Simulation summary

## Rh2Hf3Lu (Fmm2)
r²SCAN results
ΔHf: -0.58 eV atom⁻¹